La19Ni11O40 in P1
functional: r2SCAN+U
shear modulus: 67 GPa
Young's modulus: 173 GPa